Computed values

When triclinic Tl2Hg4AlCl9 in P1 is calculated with HSEsol, the computed band gap is 3.68 eV.
We ran DD-r2SCANH with spin-orbit coupling on rhombohedral LiVMoO6 in R3 and found that its computed band gap is 4.17 eV.
When pyrite-type SnO2 in Pa-3 is calculated with HSE, the computed band gap is 2.57 eV. Experimentally, SnO2 (P42/mnm) has a band gap of 3.5 eV (n-type electrode).
We ran r2SCAN+U on orthorhombic InVO4 in Cmcm and found that its computed band gap is 3.62 eV.
We ran HSE on rhombohedral La2GaAlO6 in R-3 and found that its computed band gap is 5.76 eV.
When LiDy2NbO6 in R3 is calculated with HSE (remark: 4f levels left out), the computed band gap is 5.49 eV.
We ran HSE on monoclinic ScAsSe2S in P21/m and found that its computed band gap is 1.55 eV.
When tetragonal Zn2SnSiAs4 in I-4 is calculated with HSE, the computed band gap is 1.35 eV.
When trigonal Hg2W3MoSe8 in P-3m1 is calculated with HSE, the computed band gap is 0.85 eV.
When FeRu3Si4 in R3 is calculated with HSE, the computed band gap is 0.51 eV.
We ran HSE on trigonal MoAs2Te2 in P3m1 and found that its computed band gap is 0.99 eV.
When GaSe in Pnnm is calculated with r2SCAN+rVV10, the computed band gap is 1.84 eV. In the lab, GaSe (hexagonal) shows a band gap of 2.03 eV (298 K).
When orthorhombic B2CN in Pmma is calculated with r²SCAN, the computed band gap is 0.00 eV.
When GaSi2Se in P-3m1 is calculated with HSE, the computed band gap is 1.36 eV.
We ran r²SCAN on MnFeRh2 in P4/mmm and found that its computed band gap is 0.00 eV.
When delafossite LaCuO2 in R-3m is calculated with DD-r2SCANH with spin-orbit coupling, the computed band gap is 4.48 eV.